An O atom (bonded to 2 Ga and 1 Zn; 3.93 Å from the defect) at interstitial H (charge -1; as a hydroxyl; nearest metals Ga at 2.5 Å, Ga at 2.8 Å, Ga at 2.8 Å, Ga at 2.8 Å and Zn at 3.2 Å) in amorphous GaZnO_x (Ga/Zn = 5/1) was studied in LAK on r2SCAN geometries (remark: such values missed their lab check; a learned potential made the glass; metals trap two of the electrons), where its ¹⁷O quadrupole coupling C_Q (eQV_zz/h) equals 5.95 MHz. An O atom (bonded to 4 In; 3.83 Å from the defect) at interstitial H (charge +1; as a hydroxyl; nearest metals In at 2.5 Å, In at 2.6 Å, In at 2.6 Å, In at 3.0 Å and In at 3.4 Å) in In$_2$O$_3$ (amorphous) was studied in DFT (r2SCAN) (remark: such values missed their lab check; a learned potential made the glass; the sign means little, as η is near 1), where its ¹⁷O quadrupole coupling C_Q (eQV_zz/h) equals -2.48 MHz and its asymmetry parameter η of the electric field gradient tensor equals 0.91. Within LAK on r2SCAN geometries, an O atom (bonded to 2 In and 1 Ga; 2.93 Å from the defect) at an O vacancy holding two H (charge 0; as two H on metals; the missing O was bonded to 1 In and 2 Ga; nearest metals Ga at 2.0 Å, In at 2.1 Å, Ga at 2.5 Å, In at 3.0 Å and Ga at 3.4 Å) in a-InGaZnO (In:Ga:Zn = 2:3:1) (remark: such values missed their lab check; a learned potential made the glass) is found to have a ¹⁷O quadrupole coupling C_Q (eQV_zz/h) of 4.50 MHz. Within HSE06 on r2SCAN geometries, an O atom (bonded to 1 In and 2 Ga; 2.73 Å from the defect) at interstitial H (charge +1; as a hydroxyl; nearest metals Ga at 2.3 Å, In at 2.5 Å, In at 2.5 Å, Ga at 2.6 Å and Ga at 2.8 Å) in amorphous In-Ga-Zn oxide (In:Ga:Zn = 1:4:1) (remark: such values missed their lab check; a learned potential made the glass) is found to have a ¹⁷O quadrupole coupling C_Q (eQV_zz/h) of 6.89 MHz. An O atom (bonded to 3 Ga; 3.32 Å from the defect) at an O vacancy (charge 0; the missing O was bonded to 1 In and 3 Ga; nearest metals Ga at 1.6 Å, Ga at 1.7 Å, Ga at 2.3 Å, In at 2.7 Å and Ga at 3.2 Å) in amorphous In-Ga oxide (In:Ga = 1:2) was studied in HSE06 on r2SCAN geometries (remark: such values missed their lab check; a learned potential made the glass), where its ¹⁷O quadrupole coupling C_Q (eQV_zz/h) equals 6.52 MHz. Within LAK on r2SCAN geometries, an O atom (bonded to 2 In and 2 Zn; 2.51 Å from the defect) at interstitial H (charge +1; as a hydroxyl; nearest metals Zn at 2.3 Å, Zn at 2.5 Å, In at 2.7 Å, In at 2.7 Å and In at 2.7 Å) in amorphous InZnO_x (In/Zn = 1/2) (remark: such values missed their lab check; a learned potential made the glass) is found to have a ¹⁷O quadrupole coupling C_Q (eQV_zz/h) of -2.36 MHz. An O atom (bonded to 1 In and 3 Zn; 1.90 Å from the defect) at interstitial H (charge +1; as a hydroxyl; nearest metals Zn at 2.4 Å, Zn at 2.5 Å, In at 2.6 Å, Zn at 2.6 Å and Zn at 3.0 Å) in amorphous InZnO_x (In/Zn = 2/1) was studied in LAK on r2SCAN geometries (remark: such values missed their lab check; a learned potential made the glass), where its ¹⁷O quadrupole coupling C_Q (eQV_zz/h) equals 2.01 MHz. An O atom (bonded to 3 Zn; to 4 Zn without the defect; 2.07 Å from the defect) at an O vacancy (charge +2; the missing O was bonded to 4 Zn; nearest metals Zn at 1.8 Å, Zn at 1.9 Å, Zn at 2.0 Å, Zn at 2.1 Å and Zn at 3.0 Å) in amorphous InZnO_x (In/Zn = 1/3) was studied in LAK on r2SCAN geometries (remark: such values missed their lab check; a learned potential made the glass), where its ¹⁷O quadrupole coupling C_Q (eQV_zz/h) equals 3.50 MHz. An O atom (bonded to 3 Ga; 3.88 Å from the defect) at interstitial H (charge -1; as a hydroxyl; nearest metals Ga at 2.4 Å, In at 2.8 Å, In at 3.0 Å, In at 3.2 Å and Ga at 3.2 Å) in a-InGaZnO (In:Ga:Zn = 3:2:1) was studied in LAK on r2SCAN geometries (remark: such values missed their lab check; a learned potential made the glass; it may ionize in a larger cell; metals trap two of the electrons, and in HSE06 such forms are almost never as stable as charge +1; includes a lasting rearrangement of the glass), where its ¹⁷O quadrupole coupling C_Q (eQV_zz/h) equals 4.90 MHz. Within HSE06 on r2SCAN geometries, an O atom (bonded to 2 Ga and 1 Zn; 3.89 Å from the defect) at interstitial H (charge -1; as H on metal; nearest metals Ga at 1.6 Å, Ga at 2.5 Å, Ga at 2.9 Å, Ga at 3.0 Å and Ga at 3.2 Å) in amorphous GaZnO_x (Ga/Zn = 2/1) (remark: such values missed their lab check; a learned potential made the glass; usually not the lowest form at this charge) is found to have a ¹⁷O quadrupole coupling C_Q (eQV_zz/h) of 5.31 MHz. An O atom (bonded to 3 Ga; 3.82 Å from the defect) at interstitial H (charge -1; as H on metal; nearest metals Ga at 1.9 Å, In at 1.9 Å, Ga at 3.0 Å, Ga at 3.2 Å and Ga at 3.5 Å) in amorphous InGaO_x (In/Ga = 1/5) was studied in DFT (r2SCAN) (remark: such values missed their lab check; a learned potential made the glass; usually not the lowest form at this charge), where its ¹⁷O quadrupole coupling C_Q (eQV_zz/h) equals 4.82 MHz and its asymmetry parameter η of the electric field gradient tensor equals 0.53. An O atom (bonded to 2 In and 2 Zn; 3.30 Å from the defect) at an O vacancy holding one H (charge +1; as H on metal; the missing O was bonded to 2 In and 2 Zn; nearest metals Zn at 1.9 Å, In at 2.2 Å, In at 2.3 Å, Zn at 2.7 Å and In at 3.8 Å) in amorphous InZnO_x (In/Zn = 5/1) was studied in DFT (r2SCAN) (remark: such values missed their lab check; a learned potential made the glass), where its ¹⁷O quadrupole coupling C_Q (eQV_zz/h) equals 1.25 MHz and its asymmetry parameter η of the electric field gradient tensor equals 0.81. An O atom (bonded to 4 In; 3.09 Å from the defect) at an O vacancy (charge 0; the missing O was bonded to 3 In and 1 Zn; nearest metals In at 1.7 Å, Zn at 1.9 Å, In at 2.5 Å, In at 2.6 Å and In at 3.2 Å) in a-InGaZnO (In:Ga:Zn = 2:1:3) was studied in HSE06 on r2SCAN geometries (remark: such values missed their lab check; a learned potential made the glass; includes a lasting rearrangement of the glass), where its ¹⁷O quadrupole coupling C_Q (eQV_zz/h) equals -1.45 MHz. Within LAK on r2SCAN geometries, an O atom (bonded to 3 Ga; 3.99 Å from the defect) at interstitial H (charge +1; as a hydroxyl; nearest metals Ga at 2.4 Å, Ga at 2.5 Å, Ga at 2.7 Å, Ga at 3.0 Å and Ga at 3.5 Å) in amorphous Ga2O3 (remark: such values missed their lab check; a learned potential made the glass; includes a lasting rearrangement of the glass) is found to have a ¹⁷O quadrupole coupling C_Q (eQV_zz/h) of 5.11 MHz. An O atom (of a hydroxyl; neighbours In at 2.18 Å (which has 6 O), In at 2.21 Å (6 O), In at 2.44 Å (6 O); H at 0.994 Å; 0.99 Å from the defect) at interstitial H (charge +1; as a hydroxyl; nearest metals Zn at 2.2 Å, In at 2.4 Å, In at 2.6 Å, Ga at 2.6 Å and In at 2.9 Å) in a-InGaZnO (In:Ga:Zn = 3:1:1) was studied in LAK on r2SCAN geometries (remark: such values missed their lab check; a learned potential made the glass), where its ¹⁷O quadrupole coupling C_Q (eQV_zz/h) equals 5.22 MHz and its asymmetry parameter η of the electric field gradient tensor equals 0.86. An O atom (bonded to 1 In, 2 Ga and 1 Zn; 3.71 Å from the defect) at interstitial H (charge +1; as a hydroxyl; nearest metals Ga at 2.5 Å, Ga at 2.5 Å, Zn at 2.6 Å, In at 2.7 Å and In at 2.7 Å) in a-InGaZnO (In:Ga:Zn = 2:1:2) was studied in LAK on r2SCAN geometries (remark: such values missed their lab check; a learned potential made the glass; includes a lasting rearrangement of the glass), where its ¹⁷O quadrupole coupling C_Q (eQV_zz/h) equals -1.86 MHz.